Simulation summary

[harmonic free energies on optB88-vdW//rev-vdW-DF2] NH3/Rh(100), 1.16 nm² cell (remark: rough, and ignores reactions): θ_eq(200 °C, 10 Pa NH3) = 0.9 per nm², θ_eq(300 °C, 10 Pa NH3) = 0.0 per nm², θ_eq(400 °C, 10 Pa NH3) = 0.0 per nm²